CdZn5S6 (R3) by r²SCAN => formation energy per atom -0.9 eV/atom
TaTiRu2 (Pccm), 2 + 2 superlattice by PET-MAD-S 1.6 (machine-learned potential) => formation energy per atom -0.3 eV/atom
Ir2SiGeP2 (Pm), 1 + 1 superlattice by BLYP => formation energy per atom -0.4 eV/atom
Rh2Cu3Ni3 (Pmmm), 1 + 1 superlattice by PBEsol => formation energy per atom 0.1 eV/atom
AuAg (R-3m) by MACE-MPA-0 (machine-learned potential) => formation energy per atom 0.0 eV/atom; vs measured: Ag0.5Au0.5 (alloy, Fm-3m): formation enthalpy -0.95 kcal/mol, or -0.0412 eV/atom (solid solution)
AgAuAl2S4 (P3m1), 2 + 2 superlattice by PET-OMat-S (machine-learned potential) => formation energy per atom -0.6 eV/atom
SrHgBi (P63mc) by PET-MAD-S 1.6 (machine-learned potential) (remark: doubtful: it relaxed to a cell whose proportions differ from the given one's by over 8%) => formation energy per atom -0.6 eV/atom
LaCd3 (Fm-3m) by PET-OMAD-S (machine-learned potential) => formation energy per atom -0.2 eV/atom
TiNi2SiGe (I4mm), 1 + 1 superlattice by PBEsol => formation energy per atom -0.6 eV/atom
Pd4Al3Ga3 (P2/m), 1 + 1 superlattice by r2SCAN+rVV10 (remark: doubtful: it includes the strain energy of another functional's geometry) => formation energy per atom -0.7 eV/atom
Li4Ag (I4/m) by r²SCAN => formation energy per atom -0.1 eV/atom
Pd3Cu2 (R-3m) by r2SCAN+D3(BJ)-ATM => formation energy per atom 0.0 eV/atom
Co6NiPt (P4/mmm), 1 + 1 superlattice by r²SCAN => formation energy per atom 0.0 eV/atom
PtSn4-type IrSn4 by r²SCAN => formation energy per atom -0.2 eV/atom
Mo2NiPt (P2/m), 4 + 4 superlattice by SevenNet-0 (machine-learned potential) => formation energy per atom -0.2 eV/atom
ReAlSi (P4/nmm) by PET-OMAD-S (machine-learned potential) => formation energy per atom -0.5 eV/atom